Calculated properties

Crystal, Space group, Functional, Result
monoclinic Bi6ZnP2O14F2, C2/c, r2SCAN, "P 3p electron count per atom (filled states) 1.1; phosphorus 3p band centre (filled states only, valence band top at zero) -5.55 eV; O 2p electron count per atom (filled states) 5.0; oxygen 2p band centre (filled states only, valence band top at zero) -2.67 eV; F 2p electron count per atom (filled states) 5.6; fluorine 2p band centre (filled states only, valence band top at zero) -6.00 eV"
Rb3Tl2O4, C2/c, r2SCAN, O 2p electron count per atom (filled states) 5.0; EF-referenced center of mass of the occupied O 2p partial DOS -3.13 eV
tetragonal Ni6In2N, P4/mmm, r2SCAN, Ni 3d electron count per atom (filled states) 8.8; EF-referenced center of mass of the occupied Ni 3d partial DOS -1.86 eV; In 5s electron count per atom (filled states) 1.2; EF-referenced center of mass of the occupied In 5s partial DOS -6.95 eV; In 5p electron count per atom (filled states) 2.4; EF-referenced center of mass of the occupied In 5p partial DOS -4.00 eV
tetragonal Ba2Zn4SnGe3, P-4m2, r2SCAN, Ba 5p electron count per atom (filled states) 6.0; EF-referenced center of mass of the occupied Ba 5p partial DOS -13.69 eV; Zn 3d electron count per atom (filled states) 10; EF-referenced center of mass of the occupied Zn 3d partial DOS -7.59 eV; Sn 5s electron count per atom (filled states) 1.7; EF-referenced center of mass of the occupied Sn 5s partial DOS -7.34 eV
monoclinic PdPtF5, C2/c, r2SCAN, Pd 4d electron count per atom (filled states) 8.1; EF-referenced center of mass of the occupied Pd 4d partial DOS -2.74 eV; Pt 5d electron count per atom (filled states) 7.9; EF-referenced center of mass of the occupied Pt 5d partial DOS -3.29 eV; F 2p electron count per atom (filled states) 5.5; EF-referenced center of mass of the occupied F 2p partial DOS -4.70 eV
orthorhombic indium orthoniobate, Cmmm, r2SCAN, "In 5s electron count per atom (filled states) 0.5; indium 5s band centre (filled states only, valence band top at zero) -5.03 eV; In 5p electron count per atom (filled states) 0.7; indium 5p band centre (filled states only, valence band top at zero) -3.49 eV; Nb 4d electron count per atom (filled states) 2.4; niobium 4d band centre (filled states only, valence band top at zero) -3.81 eV"
Mg3FeO4, Fmmm, r2SCAN+U, "Fe 3d electron count per atom (filled states) 6.2; iron 3d band centre (filled states only, valence band top at zero) -3.52 eV; O 2p electron count per atom (filled states) 5.5; oxygen 2p band centre (filled states only, valence band top at zero) -4.13 eV"
monoclinic RbCaZnCl5, C2/c, r2SCAN+rVV10, "Rb 4p electron count per atom (filled states) 6.0; rubidium 4p band centre (filled states only, valence band top at zero) -8.12 eV; Zn 3d electron count per atom (filled states) 10; zinc 3d band centre (filled states only, valence band top at zero) -4.65 eV; Cl 3p electron count per atom (filled states) 5.7; chlorine 3p band centre (filled states only, valence band top at zero) -1.00 eV"